First-principles data

1. γ-AlTi: r2SCAN meta-GGA (remark: the magnetic order is undecided) largest local moment 0.36 μB, magnetization 0.00 T, Fermi-level spin polarization magnitude 0.00 %, energy of the lowest non-ferromagnetic order relative to the ferromagnetic state -1 meV per magnetic atom